K2UBrCl6 (space group P1)
functional: r2SCAN+U shifted to the HSE06 gap
refractive index at 589 nm (at 52° from c): 1.54
refractive index at 589 nm (at 33° from a): 1.68
refractive index at 589 nm (at 39° from c): 2.11

Ga₂NpF₆ (space group P3̄m1, #164)
functional: r2SCAN+rVV10 shifted to the HSE06 gap
refractive index at 589 nm (across c): 2.21
refractive index at 589 nm (along c): 2.16

Cs3Cr2O8H (space group C2/m)
functional: r2SCAN shifted to the HSE06 gap
refractive index at 589 nm (at 35° from c): 1.83
refractive index at 589 nm (along b): 1.91
refractive index at 589 nm (at 13° from a): 1.95

C₁₆H₁₂F₅NO₂ (space group P2₁, #4)
functional: r2SCAN+rVV10 shifted to the HSE06 gap
refractive index at 589 nm (at 17° from a): 1.67
refractive index at 589 nm (along b): 1.69
refractive index at 589 nm (at 11° from c): 1.91

TlNiPaS3 (space group Cmcm)
functional: r2SCAN shifted to the HSE06 gap
refractive index at 589 nm (along a): 3.71
refractive index at 589 nm (along b): 3.19
refractive index at 589 nm (along c): 4.41

Li3PmHo2Te6 (space group C2/m)
functional: r2SCAN+rVV10 shifted to the HSE06 gap
refractive index at 589 nm (perpendicular to the ab plane): 3.01
refractive index at 589 nm (along b): 3.27
refractive index at 589 nm (along a): 3.27

CaSn2Te3 (space group Immm)
functional: r2SCAN+rVV10 shifted to the HSE06 gap
refractive index at 589 nm (along a): 5.20
refractive index at 589 nm (along b): 3.04
refractive index at 589 nm (along c): 5.41

NH₄Fe(HPO₃)₂ (space group P6₃mc, #186)
functional: r2SCAN+U+rVV10 shifted to the HSE06 gap
refractive index at 589 nm (across c): 1.74
refractive index at 589 nm (along c): 1.66

CrV₅O₁₂ (space group C2, #5)
functional: r2SCAN+U shifted to the HSE06 gap
refractive index at 589 nm (nearly perpendicular to the ab plane): 2.42
refractive index at 589 nm (at 6° from a): 2.77
refractive index at 589 nm (along b): 2.91

FrTi₂Cl₇ (space group P2₁/m, #11)
functional: r2SCAN+U+rVV10 shifted to the HSE06 gap
refractive index at 589 nm (at 29° from a): 1.83
refractive index at 589 nm (at 30° from c): 1.94
refractive index at 589 nm (along b): 1.96

TlBiCl4 (space group C2/c)
functional: r2SCAN shifted to the HSE06 gap + spin-orbit coupling
refractive index at 589 nm (at 10° from c): 2.10
refractive index at 589 nm (at 25° from a): 2.17
refractive index at 589 nm (along b): 2.24

CsTh₂(PO₄)₃ (space group C2/c, #15)
functional: r2SCAN shifted to the HSE06 gap
refractive index at 589 nm (at 29° from c): 1.73
refractive index at 589 nm (along b): 1.76
refractive index at 589 nm (at 42° from a): 1.77

AsP₃ (space group R3m, #160)
functional: r2SCAN+rVV10 shifted to the HSE06 gap
refractive index at 589 nm (across c): 3.68
refractive index at 589 nm (along c): 2.99

Na3LiPb2O6 (space group C2/m)
functional: r2SCAN shifted to the HSE06 gap
refractive index at 589 nm (perpendicular to the ab plane): 2.01
refractive index at 589 nm (along b): 2.10
refractive index at 589 nm (along a): 2.11

C₁₅H₁₁N₃O₃ (space group Cc, #9)
functional: r2SCAN+rVV10 shifted to the HSE06 gap
refractive index at 589 nm (at 40° from c): 1.69
refractive index at 589 nm (along b): 1.87
refractive index at 589 nm (at 32° from a): 2.46

BaCu₃F₉ (space group Amm2, #38)
functional: r2SCAN shifted to the HSE06 gap
refractive index at 589 nm (along a): 2.24
refractive index at 589 nm (along b): 0.06
refractive index at 589 nm (along c): 1.41

Ba₂IF₃ (space group P3̄m1, #164)
functional: r2SCAN shifted to the HSE06 gap + spin-orbit coupling
refractive index at 589 nm (across c): 1.79
refractive index at 589 nm (along c): 1.81

C5H6ClN3O3 (space group P21/c)
functional: r2SCAN+rVV10 shifted to the HSE06 gap
refractive index at 589 nm (at 46° from a): 1.52
refractive index at 589 nm (along b): 1.87
refractive index at 589 nm (at 32° from c): 2.07

K₂Co(C₂O₄)₂·6H₂O (space group P2₁/c, #14)
functional: r2SCAN+U+rVV10 shifted to the HSE06 gap
refractive index at 589 nm (at 42° from c): 1.50
refractive index at 589 nm (along b): 1.58
refractive index at 589 nm (at 13° from a): 1.62

KTlZrS₃ (space group P2₁/m, #11)
functional: r2SCAN+rVV10 shifted to the HSE06 gap
refractive index at 589 nm (nearly perpendicular to the ab plane): 2.76
refractive index at 589 nm (along b): 3.09
refractive index at 589 nm (at 4° from a): 3.16

Ba₆BiP₃ (space group P2₁/m, #11)
functional: r2SCAN shifted to the HSE06 gap + spin-orbit coupling
refractive index at 589 nm (at 46° from c): 3.22
refractive index at 589 nm (along b): 3.18
refractive index at 589 nm (at 29° from a): 3.52

CsNdNb₂O₇ (space group Pmc2₁, #26)
functional: r2SCAN shifted to the HSE06 gap
refractive index at 589 nm (along a): 2.10
refractive index at 589 nm (along b): 2.08
refractive index at 589 nm (along c): 2.05

CsYCdS₃ (space group Cmcm, #63)
functional: r2SCAN+rVV10 shifted to the HSE06 gap
refractive index at 589 nm (along a): 2.28
refractive index at 589 nm (along b): 2.19
refractive index at 589 nm (along c): 2.31

HgCl₂ (space group Pnma, #62)
functional: r2SCAN+rVV10 shifted to the HSE06 gap
refractive index at 589 nm (along a): 2.13
refractive index at 589 nm (along b): 1.84
refractive index at 589 nm (along c): 2.02
experiment: refractive index = 1.72 (at 589 nm, lower of two listed values), refractive index = 1.8 (at 589 nm)

Tl₂Ca₂USe₆ (space group C2/m, #12)
functional: r2SCAN+rVV10 shifted to the HSE06 gap
refractive index at 589 nm (at 6° from a): 2.77
refractive index at 589 nm (nearly perpendicular to the ab plane): 2.99
refractive index at 589 nm (along b): 3.00

Ca₅Sb₄ (space group Cmce, #64)
functional: r2SCAN+rVV10 shifted to the HSE06 gap
refractive index at 589 nm (along a): 4.01
refractive index at 589 nm (along b): 3.90
refractive index at 589 nm (along c): 4.00

Cd(O₂)Cl₂ (space group C2/m, #12)
functional: r2SCAN+rVV10 shifted to the HSE06 gap
refractive index at 589 nm (at 23° from c): 1.63
refractive index at 589 nm (along b): 1.67
refractive index at 589 nm (at 15° from a): 1.77

Ni₃TiSn₂(PO₄)₆ (space group R3, #146)
functional: r2SCAN+U shifted to the HSE06 gap
refractive index at 589 nm (across c): 1.79
refractive index at 589 nm (along c): 1.86

RbCd₂GaO₄ (space group I4̄2m, #121)
functional: r2SCAN shifted to the HSE06 gap
refractive index at 589 nm (across c): 2.09
refractive index at 589 nm (along c): 2.04

Cs2HfTe3 (space group Cmcm)
functional: r2SCAN+rVV10 shifted to the HSE06 gap
refractive index at 589 nm (along a): 2.54
refractive index at 589 nm (along b): 2.56
refractive index at 589 nm (along c): 2.23

CaRuF6 (space group R-3)
functional: r2SCAN shifted to the HSE06 gap
refractive index at 589 nm (across c): 1.59
refractive index at 589 nm (along c): 1.61

LaMgMnSnO₆ (space group Pc, #7)
functional: r2SCAN+U shifted to the HSE06 gap
refractive index at 589 nm (at 56° from c): 2.00
refractive index at 589 nm (along b): 2.14
refractive index at 589 nm (at 24° from a): 2.15